First-principles data

## Ta5Sb [No. 65]
AM05 results
remark: doubtful: it includes the strain energy of another functional's geometry
structural energy difference relative to the P2/m form: 3.48 meV atom⁻¹

## MnFe3 [No. 123]
PET-OMat-S (machine-learned potential) results
structural energy difference relative to the P2/m form: -11.57 meV atom⁻¹

## SnSTe [R-3m]
PET-OMAD-S (machine-learned potential) results
remark: doubtful: it includes the strain energy of another functional's geometry
structural energy difference relative to the P2/m form: 24.30 meV atom⁻¹